Calculations on Te (tellurium) (Pm-3m) (ε_[110] = -1%, uniaxial) with r2SCAN meta-GGA yield a DOS near E$_{F}$ (about ±0.2 eV) of 0.560 states/eV per atom, an average v$_{F}$ of 15.68 10⁵ m/s, an energy relative to the unstrained structure of 0.192 meV per atom and a uniaxial stress (tension positive) of -0.199 GPa.
With GFN1-xTB (tight binding), we obtain for SnSi$_{3}$Ge$_{4}$ (R3m) ((0001) in-plane biaxial strain of -2.25%, no out-of-plane cell relaxation) a DOS near E$_{F}$ (about ±0.2 eV) of 0.082 states/eV per atom, an energy relative to the unstrained structure of 13.75 meV per atom and a mean in-plane stress (negative in compression) of -4.189 GPa.
With AM05, we obtain for NbZrCrN$_{3}$ (I4mm) (remark: not the ground state) a DOS near E$_{F}$ (about ±0.2 eV) of 0.384 states/eV per atom, a near-E$_{F}$ spin polarization of -2.18 % and a maximum local spin moment of 2.501 Bohr magnetons.
With WC, we obtain for Bi (I41/amd) a DOS near E$_{F}$ (about ±0.2 eV) of 0.526 states/eV per atom and an average v$_{F}$ of 14.75 10⁵ m/s.
Calculations on KCuMoN$_{2}$ (P-4m2) (ε_[100] = -1.5%, uniaxial) with BLYP yield a DOS near E$_{F}$ (about ±0.2 eV) of 0.562 states/eV per atom.
Calculations on CuInF4 (Cmmm) (+5.4% shear strain between [010] and [100]) with GGA-PBE (remark: doubtful) yield a DOS near E$_{F}$ (about ±0.2 eV) of 0.251 states/eV per atom and a near-E$_{F}$ spin polarization of -73.36 %.
Calculations on RuCoNiGe6 (P3m1) with r2SCAN meta-GGA yield a DOS near E$_{F}$ (about ±0.2 eV) of 0.404 states/eV per atom.
With rev-vdW-DF2, we obtain for B2 FeCo (Pm-3m) a DOS near E$_{F}$ (about ±0.2 eV) of 0.855 states/eV per atom, an average v$_{F}$ of 3.148 10⁵ m/s, a near-E$_{F}$ spin polarization of -69.12 % and a maximum local spin moment of 2.684 Bohr magnetons. Experimentally, it has an ordered moment of 2.9 μB (for Fe).
With revPBE, we obtain for MnMoSi2 (P21) (on the lattice of MnMoGe2) a DOS near E$_{F}$ (about ±0.2 eV) of 0.568 states/eV per atom, a near-E$_{F}$ spin polarization of -5.37 % and a maximum local spin moment of 2.567 Bohr magnetons.
With SCAN, we obtain for Mn$_{6}$AlBSb (P-6) (NSP calculation) a DOS near E$_{F}$ (about ±0.2 eV) of 1.803 states/eV per atom.
With r2SCAN meta-GGA, we obtain for Sr$_{2}$MoCrO$_{6}$ (P4/mmm) (remark: not the ground state; doubtful) a DOS near E$_{F}$ (about ±0.2 eV) of 0.283 states/eV per atom, a near-E$_{F}$ spin polarization of 9.08 % and a maximum local spin moment of 2.499 Bohr magnetons.
With r2SCAN meta-GGA, we obtain for WSiC2 (Pmn21) (+0.75% biaxial strain in the (010) plane) a DOS near E$_{F}$ (about ±0.2 eV) of 0.432 states/eV per atom.
With SCAN, we obtain for Fe$_{2}$PtNi (Pmmm) (same cell size and shape as Fe$_{2}$PtPd) a DOS near E$_{F}$ (about ±0.2 eV) of 0.662 states/eV per atom, an average v$_{F}$ of 4.322 10⁵ m/s, a near-E$_{F}$ spin polarization of -60.34 % and a maximum local spin moment of 3.162 Bohr magnetons.
Calculations on Y$_{2}$CuS$_{4}$ (I4/mmm) with GGA-PBE (remark: doubtful) yield a DOS near E$_{F}$ (about ±0.2 eV) of 0.168 states/eV per atom.
Calculations on TiSi (titanium monosilicide) (Cmmm) with GGA-PBEsol yield a DOS near E$_{F}$ (about ±0.2 eV) of 0.568 states/eV per atom and an average v$_{F}$ of 4.436 10⁵ m/s.
Calculations on HgIn (R-3m) ((0001) in-plane biaxial strain of +2.4%, no out-of-plane cell relaxation) with r2SCAN meta-GGA yield a DOS near E$_{F}$ (about ±0.2 eV) of 0.442 states/eV per atom and an average v$_{F}$ of 12.26 10⁵ m/s.